Computed values

HSE06 hybrid DFT predicts that orthorhombic CuFe2S3 (space group Pnma) has a density of states within about 0.4 eV of the Fermi energy of 0.397 states/eV per atom.
r2SCAN meta-GGA predicts that nickel at the zinc position in tetragonal MgZn2Al2 (space group I4/mmm) (site fraction 1/10) has a density of states within about 0.4 eV of the Fermi energy of 0.322 states/eV per atom.
HSE06 hybrid DFT predicts that arsenic at the phosphorus position in triclinic BaIr8P4 (space group P-1) (site fraction 1/8) has a density of states within about 0.4 eV of the Fermi energy of 0.291 states/eV per atom.
r2SCAN meta-GGA predicts that zirconium at the copper position (next to 8 Cu) in D03 Cu3Al (site fraction 1/24) has a density of states within about 0.4 eV of the Fermi energy of 0.371 states/eV per atom.
HSE06 hybrid DFT predicts that HfTaFe4 (space group F-43m) has a density of states within about 0.4 eV of the Fermi energy of 0.390 states/eV per atom, a spin polarisation near the Fermi level of 54.86 %, a polycrystalline shear modulus in the Voigt-Reuss-Hill approximation of 92.49 GPa, a Hill Young's modulus E_H of 231.5 GPa, an elastic tensor component C11 of 285.4 GPa and an elastic tensor component C12 of 90.29 GPa.
r2SCAN meta-GGA predicts that cubic VCo (space group Pm-3m) has a density of states within about 0.4 eV of the Fermi energy of 0.677 states/eV per atom, a spin polarisation near the Fermi level of 71.25 %, a maximum atom-resolved spin moment of 1.546 μB and an orbital moment of the most magnetic element of 0.041 μB.
r2SCAN+rVV10 gives tetragonal Ca3CuN2S (space group P4/mmm) a density of states within about 0.4 eV of the Fermi energy of 0.296 states/eV per atom, a spin polarisation near the Fermi level of -72.25 % and a maximum atom-resolved spin moment of 0.312 μB.
HSE06 hybrid DFT predicts that rhombohedral Ge2BiGaTe5 (space group R3m) has a density of states within about 0.4 eV of the Fermi energy of 0.248 states/eV per atom.
DFT (PBEsol) gives tetragonal Mn4N3 (space group I4/mmm) a density of states within about 0.4 eV of the Fermi energy of 0.634 states/eV per atom, a spin polarisation near the Fermi level of 17.16 % and a maximum atom-resolved spin moment of 2.490 μB.
DFT (PBEsol) gives orthorhombic Mg3MoN3 (space group Cmcm) a density of states within about 0.4 eV of the Fermi energy of 0.162 states/eV per atom, a polycrystalline shear modulus in the Voigt-Reuss-Hill approximation of 81.27 GPa, a Hill Young's modulus E_H of 200.2 GPa, a Hill-averaged Poisson ratio of 0.232, an isotropic aggregate V_P of 7.320 km s⁻¹ and an aggregate shear-wave velocity V_S of 4.325 km s⁻¹.
mBEEF gives cubic ScZrIrAg (space group F-43m) a density of states within about 0.4 eV of the Fermi energy of 0.682 states/eV per atom.
DFT-LDA predicts that aluminum at the tin position in a sheet of NbSn2S6 (site fraction 1/8) has a density of states within about 0.4 eV of the Fermi energy of 0.249 states/eV per atom.
r2SCAN+SOC predicts that the neutral magnesium vacancy in rhombohedral MgLaAu4Zn2 (space group R-3m) (32-atom supercell) has a density of states within about 0.4 eV of the Fermi energy of 0.408 states/eV per atom.
r2SCAN meta-GGA gives monoclinic Ba2SrAu3O6 (space group C2/m) a density of states within about 0.4 eV of the Fermi energy of 1.117 states/eV per atom and a formation energy referenced to the R-3m phases of BaAuO2 and SrAuO2 of 1.661 meV per atom.
DFT (PBEsol) predicts that monoclinic Zr8Ir3Rh3Co2 (space group Cm) has a density of states within about 0.4 eV of the Fermi energy of 0.660 states/eV per atom, a Γ-point frequency of the computational cell's topmost phonon branch of 233.2 cm⁻¹ and a formation energy referenced to the Pm phases of Zr4Rh3Co and Zr4Ir3Co of -9.107 meV per atom.
v2-sregTM gives orthorhombic AuCu4Mg2Zn2 (space group Imm2) a density of states within about 0.4 eV of the Fermi energy of 0.287 states/eV per atom.